First-principles data

WMoZrO8 (P3m1, #156)
functional: DFT (LDA)
remark: doubtful: it includes the strain energy of another functional's geometry
energy of mixing from ZrMo2O8 and ZrW2O8 in the P-3m1 structure: 0.606 meV/atom